formula & symmetry & case & theory & cell spin magnetic moment [Bohr magnetons] & highest spin moment of any atom [Bohr magnetons] \\
\hline
hafnium titanium vanadium oxide (HfTi2VO8) & Cm & neutral vacant oxygen site (site 3 of 8), 36-atom cell & SOGGA11 & 5 & 1.526 \\
Al5P3As2 & C2 & neutral vacant phosphorus site (site 1 of 2), 30-atom cell & r²SCAN & 1 & 0.080 \\